According to r2SCAN, GeSi₁₁C₁₂ [Pm] has a clamped-ion permittivity ε∞ computed with the r2SCAN functional of 6.67. At the r2SCAN level, TiSn3O8 [Immm] shows a clamped-ion permittivity ε∞ computed with the r2SCAN functional of 4.66. According to r2SCAN, Ba₃Sn₂O₅S₂ [I4/mmm] has a clamped-ion permittivity ε∞ computed with the r2SCAN functional of 4.92. According to r2SCAN, TaNbO₂I₄ [P1] has a clamped-ion permittivity ε∞ computed with the r2SCAN functional of 6.56. At the r2SCAN level, NaTlSe [F-43m] shows a clamped-ion permittivity ε∞ computed with the r2SCAN functional of 6.25. According to r2SCAN, tetragonal PbTeO₃ has a clamped-ion permittivity ε∞ computed with the r2SCAN functional of 4.85. At the r2SCAN level, AlBP₂ [I-42d] shows a clamped-ion permittivity ε∞ computed with the r2SCAN functional of 9.01. At the r2SCAN level, CoAlO₃ [R3c] shows a clamped-ion permittivity ε∞ computed with the r2SCAN functional of 6.71. At the r2SCAN level, BiAsO₃ [P2₁/c] shows a clamped-ion permittivity ε∞ computed with the r2SCAN functional of 5.03. According to r2SCAN, ZrSn₂O₆ [Pmn2₁] has a clamped-ion permittivity ε∞ computed with the r2SCAN functional of 4.30. According to r2SCAN, Ag₂S₃ [Fdd2] has a clamped-ion permittivity ε∞ computed with the r2SCAN functional of 7.10. According to r2SCAN, MgMoTeO₆ [P2₁2₁2] has a clamped-ion permittivity ε∞ computed with the r2SCAN functional of 4.23. At the r2SCAN level, CuCdZnAlTe₄ [I-4] shows a clamped-ion permittivity ε∞ computed with the r2SCAN functional of 8.17. According to r2SCAN, chalcopyrite CuAlS2 [I-42d] has a clamped-ion permittivity ε∞ computed with the r2SCAN functional of 5.91. At the r2SCAN level, AlSi2ON3 [P21/m] shows a clamped-ion permittivity ε∞ computed with the r2SCAN functional of 3.63. At the r2SCAN level, MgSnAsP [I2₁2₁2₁] shows a clamped-ion permittivity ε∞ computed with the r2SCAN functional of 8.83.